rhombohedral Pb₇S₄Se₃ [R3m] by DFT (PBE) => density 7.619 g/cm³, mean distance to the nearest neighbour 3.034 Å, lattice constant a 4.307 Å, lattice constant c 73.88 Å
ZrSi3O8 [P3m1] by DFT (PBEsol) => density 2.105 g/cm³, mean distance to the nearest neighbour 1.642 Å, lattice constant a 5.444 Å, lattice constant c 9.327 Å, mean distance from the Zr site to its 4 nearest neighbours 1.919 Å
spinel Co₂SiO₄, -2% [001] uniaxial strain by DFT (PBE) => density 5.173 g/cm³, mean distance to the nearest neighbour 1.775 Å, shortest distance from Co to its first shell of neighbours 2.063 Å, longest distance from Co to its first shell of neighbours 2.112 Å, mean transverse strain 0.679 %; vs experimental value: unstrained Co2SiO4 (γ (spinel), Fd-3m): density = 5.173 g/cm³ (296 K, X-ray diffraction)
trigonal Ba₂SiVS₆ [P3̄m1] by DFT (PBEsol) => density 4.260 g/cm³, mean distance to the nearest neighbour 2.512 Å, lattice constant a 6.626 Å, lattice constant c 5.599 Å, mean distance from the Si site to its 6 nearest neighbours 2.303 Å
trigonal tin gallium telluride (Sn₂Ga₂Te₅) [P3̄m1] by r2SCAN+rVV10 => density 6.424 g/cm³, mean distance to the nearest neighbour 2.909 Å, lattice constant a 4.181 Å, lattice constant c 17.33 Å, mean distance from the Sn site to its 6 nearest neighbours 3.074 Å
monoclinic titanium molybdenum nitride (TiMo₅N₆) [C2/m] by DFT (PBEsol) => density 8.724 g/cm³, mean distance to the nearest neighbour 2.130 Å, lattice constant a 14.66 Å, lattice constant b 2.837 Å, lattice constant c 5.597 Å, β of the conventional cell 90.10 °
SiGe3 [P-4m2] by DFT (PBE) => density 4.466 g/cm³, mean distance to the nearest neighbour 2.448 Å, lattice constant a 4.014 Å, lattice constant c 5.675 Å, mean distance from the Si site to its 4 nearest neighbours 2.437 Å
B2 LiHg by DFT (PBEsol) => density 10.02 g/cm³, mean distance to the nearest neighbour 2.817 Å, lattice constant a 3.252 Å, mean distance from the Hg site to its 8 nearest neighbours 2.817 Å; vs experimental value: a = 3.29 Å (CsCl type, 298 K)